Crystal	Symmetry	Case	Method	Remark	Result
TaInS2	P-6m2	-	r2SCAN meta-GGA	-	a 3.312 angstrom; c 8.812 angstrom
RuO4 on Si(100)-(2×1) with each dimer atom capped by a single Cl	-	molecular adsorption, coverage 0.85 nm⁻²	r2SCAN+rVV10	at best metastable, as a reacted form is lower in r2SCAN+rVV10; a bond of the surface opens	surface distortion energy 2.91 eV; E(adsorbate in adsorbed geometry) − E(relaxed free adsorbate) 3.33 eV; adsorbate-surface interaction energy E_int at the adsorbed geometry -8.05 eV; nonlocal dispersion component of E_ads -0.37 eV; ZPE change on adsorption 0.03 eV; highest harmonic vibrational frequency of the adsorbate 992 cm⁻¹
the reaction Si2H6* + Br* → SiH3SiH2* + HBr* on Si-terminated C54-TiSi2(111) precovered with 8.8 Br per nm²	-	1.36 nm² cell	harmonic transition-state theory on rev-vdW-DF2	this method missed its lab check on clean surfaces' barriers; the surface itself rearranges; the layer has a lower arrangement that the search missed; the barrier may be too high, as the path starts above the reactants' lowest state; the layer rearranges into a lower form than its reference; the search may have missed a lower arrangement of the layer; may include a further rebuilding of the surface; the layer is metastable	base-10 logarithm of the per-site forward rate constant in s⁻¹ at 200 °C and unit coverages -10.7; base-10 logarithm of the per-site forward rate constant in s⁻¹ at 300 °C and unit coverages -6.9; base-10 logarithm of the per-site forward rate constant in s⁻¹ at 400 °C and unit coverages -4.2
O2(ads) on Cl-precovered Rh(111) with an Cl areal density of 6.0 × 10^14 cm⁻²	-	1.01 nm² surface supercell	rev-vdW-DF2	this method missed its lab check on clean surfaces; an adsorbed state may be short-lived	change in adsorbate binding energy from the clean surface (positive = weakened, negative = strengthened) 0.42 eV
polar orthorhombic (Pca21) ZrO2 with Sn on 25% of the cation sites	-	stress-free, one quasi-random Zr24Sn8O64 cell, uniform polarization reversal with oxygen crossing the cation planes, through Pbcm	DFT-LDA	not checked against measurements	transition-state energy for polarization switching, relative to the initial polar state 132.4 meV per formula unit; E_reversed − E_initial (dopants fixed in place) 1.4 meV per formula unit; spontaneous polarisation along c, taken as half the switched charge 73.4 μC/cm2
TiCl4 adsorbed on bare GaSb(110)	-	coverage 0.63 per nm², intact	r2SCAN+rVV10	-	surface distortion energy 0.15 eV; E(adsorbate in adsorbed geometry) − E(relaxed free adsorbate) 0.64 eV; adsorbate-surface interaction energy E_int at the adsorbed geometry -1.59 eV; nonlocal dispersion component of E_ads -0.43 eV; ZPE change on adsorption 0.01 eV; highest harmonic vibrational frequency of the adsorbate 473 cm⁻¹
Ga incorporated at one Ru lattice site in the surface plane of RuAl(110) with mixed Al–Ru termination	-	-	rev-vdW-DF2	this method missed its lab check on pure metals	substitutional impurity formation energy (μ_Ga set by gaseous GaH3 minus 3/2 H2, μ_Ru by bulk solid Ru) -2.47 eV; segregation energy relative to the equivalent site 4.2 Å below the surface (negative if this site is favored) -1.57 eV
aqueous cleavage of the Sb-O bond of Sb(OH)2-OSb(OH)2 (a cluster model of the native oxide of a III-V compound of Sb) by HF2⁻	-	with 3 extra explicit water molecules and 1 M etchant, via an associative route	ωB97M-V/C-PCM//B3LYP-D4	this method missed its lab check; the change with temperature is unreliable	lg(k/s⁻¹) per bond from Eyring theory at 80 °C and c(etchant) = 1 mol/L 6.8